Task: estimate the r2SCAN result for monoclinic Ca4NiO5 [C2/m] (remark: the magnetic order is undecided).
Answer: max. atomic moment 1.65 μ_B, saturation magnetisation μ_0M_s 0.18 T and ferromagnetic stabilization energy relative to the lowest competing magnetic order 0.0 meV per magnetic atom

Q: What does r2SCAN give for cubic BaLaMoO6V [F-43m]?
A: The max. atomic moment is 1.30 μ_B, the saturation magnetisation μ_0M_s is 0.00 T and the abs((N_↑ − N_↓)/(N_↑ + N_↓)) at EF is 0.00 %.

Task: estimate the r²SCAN+U result for Ni5O8 [P2/m].
Answer: max. atomic moment 1.65 μ_B, saturation magnetisation μ_0M_s 0.00 T and ferromagnetic stabilization energy relative to the lowest competing magnetic order -83 meV per magnetic atom

Q: What does r²SCAN+U give for Pb2TiVO6 [I4mm]?
A: The max. atomic moment is 0.71 μ_B, the saturation magnetisation μ_0M_s is 0.00 T and the ferromagnetic stabilization energy relative to the lowest competing magnetic order is -6 meV per magnetic atom.

Task: estimate the r²SCAN+rVV10 result for cubic Ba2MgO6Ta [Fm-3m].
Answer: max. atomic moment 0.17 μ_B, saturation magnetisation μ_0M_s 0.09 T, abs((N_↑ − N_↓)/(N_↑ + N_↓)) at EF 99 % and ferromagnetic stabilization energy relative to the lowest competing magnetic order 7 meV per magnetic atom

Task: estimate the r²SCAN+U result for monoclinic CuMoO4 [P21/c].
Answer: max. atomic moment 0.72 μ_B, saturation magnetisation μ_0M_s 0.00 T and ferromagnetic stabilization energy relative to the lowest competing magnetic order -3 meV per magnetic atom

Q: What does HSE06 give for CuSi2O5 [Pnma] (remark: the magnetic order is undecided)?
A: The max. atomic moment is 0.76 μ_B and the saturation magnetisation μ_0M_s is 0.08 T.

Q: What does r²SCAN+U give for orthorhombic O2TiV [Pbcm]?
A: The max. atomic moment is 2.14 μ_B, the saturation magnetisation μ_0M_s is 0.00 T and the ferromagnetic stabilization energy relative to the lowest competing magnetic order is -172 meV per magnetic atom.